Computed values

Within TASK, a (001) slab of orthorhombic MoSi2 [#62] (16.7 Å slab) is found to have a vacuum work function of 3.2 eV. Measurements on MoSi2 (I4/mmm) find a work function of 4.5 eV (approximate mid-value of reported values).

Within r2SCAN, rhombohedral AlP3 [#166] is found to have an average volume per atom of 17 Å3/atom.

Within PBEsol+DMFT, carbon on the sulfur site in 1T-VS2 (site fraction 1/18) is found to have a largest paramagnetic-state d-shell local moment at long times of 0.537 Bohr magnetons and a largest instantaneous d-shell moment m_inst of 1.840 Bohr magnetons.

monoclinic Al3GaInP5 [#8] was studied in GW (G₀W₀@PBEsol), where its calculated largest energy gap near the Fermi level equals 1.631 eV and its calculated HOMO-LUMO energy gap ΔE_HL equals 1.631 eV.

Chlorine on the selenium site (site 6 of 6) in monoclinic TlYP2Se6 [#4] (doped with 8.33% chlorine) was studied in LDA, where its calculated largest energy gap near the Fermi level equals 1.114 eV and its calculated HOMO-LUMO energy gap ΔE_HL equals 0.000 eV.

The (010) surface of AgZnInSe3 [Cm] (6.2 Å film) was studied in HSE06, where its calculated minimum vertical band gap equals 2.066 eV.

Within PBEsol, the (11-20) surface of ZrAuGa [P-6m2] (4.3 Å film) is found to have a vacuum work function of 4.5 eV.

Within PBEsol, Ge substituting for Ga in Ca3Ir2Ga [R-3c] (1 in 4) is found to have an energy of substitution of -0.4 eV.

Silver on the silicon site in 1T-SiTe2 (site fraction 1/9) was studied in HSE06+D3(BJ), where its density of states within about 0.4 eV of the Fermi energy equals 0.283 states/eV per atom.

Within PET-OMAD-S+D3(BJ) (machine-learned potential), Hf3ZrS8 [Cm] is found to have an average volume per atom of 21 Å3/atom.

Within PBEsol, monoclinic ZnMg3S3Te [#6] is found to have an electron band mass of 0.22 mₑ.

Within PBEsol, silicon on the oxygen site in cubic Fe3O4 (doped with 12.5% silicon) (remark: doubtful: the cells may be in different spin or electronic states, so their differences needn't come from the stated change) is found to have a density of states within about 0.4 eV of the Fermi energy of 0.829 states/eV per atom, a spin polarisation near the Fermi level of -37.46 %, a net spin magnetic moment per cell of 10.88 Bohr magnetons and a largest on-site spin moment of 3.498 Bohr magnetons.